Computed values

Q: What does harmonic transition-state theory on rev-vdW-DF2 give for Al(C2H5)3* → Al(C2H5)2* + C2H5* on iPr-amd-precovered (1.2 nm⁻²) Al/Ni-terminated NiAl(110) (1.64 nm² cell, iPr-amd: N,N'-diisopropylacetamidinate) (remark: this method missed its lab check on clean surfaces' barriers; the layer rearranges into a higher form than its reference, and a lower one may exist; an earlier saddle may be higher; may be too fast, as any rise to the separated fragments isn't counted)?
A: The log10 of the rate constant of the forward reaction in s⁻¹ at 200 °C is 8.7, the log10 of the rate constant of the forward reaction in s⁻¹ at 300 °C is 9.3 and the log10 of the rate constant of the forward reaction in s⁻¹ at 400 °C is 9.8.

Q: What does harmonic transition-state theory on r²SCAN+rVV10//rev-vdW-DF2 give for the dissociation of adsorbed CHCO into adsorbed CHC and O on Ir(100) (remark: the same calculation in rev-vdW-DF2 missed its lab check on barriers)?
A: The log10 of the rate constant of the forward reaction in s⁻¹ at 200 °C is -3.8, the log10 of the rate constant of the forward reaction in s⁻¹ at 300 °C is -1.0, the log10 of the rate constant of the forward reaction in s⁻¹ at 400 °C is 1.0 and the log₁₀(k_−1/s⁻¹), reverse step, per site with θ = 1 for each reacting adsorbate, T = 300 °C is -1.9.

Task: estimate the harmonic transition-state theory on r²SCAN+rVV10//rev-vdW-DF2 result for the reaction Si3H8* → SiH3SiHSiH3* + H* on Si-terminated NbSi2(10-12) precovered with 7.8 CH3O per nm² (1.53 nm² cell) (remark: the same calculation in rev-vdW-DF2 missed its lab check on clean surfaces' barriers; the surface itself rearranges; an adsorbed state may be short-lived; it may split as it lands; the barrier may be too low, as DFT didn't follow the whole path).
Answer: log10 of the rate constant of the forward reaction in s⁻¹ at 200 °C -9.5, log10 of the rate constant of the forward reaction in s⁻¹ at 300 °C -5.8 and log10 of the rate constant of the forward reaction in s⁻¹ at 400 °C -3.2

Q: What does harmonic transition-state theory on RPBE//rev-vdW-DF2 give for the reaction Rh(hfac)(CO)2* + H* → Rh(CO)2* + Hhfac* on Rh(211) (Hhfac: hexafluoroacetylacetone (enol), hfac: hexafluoroacetylacetonate) (remark: only an estimate, as no saddle converged)?
A: The log10 of the forward rate constant in site⁻¹ s⁻¹ at 200 °C and unit coverages is 3.8, the log10 of the forward rate constant in site⁻¹ s⁻¹ at 300 °C and unit coverages is 5.4, the log10 of the forward rate constant in site⁻¹ s⁻¹ at 400 °C and unit coverages is 6.6 and the log₁₀(k_−1/s⁻¹), reverse step, per site with θ = 1 for each reacting adsorbate, T = 300 °C is 4.8.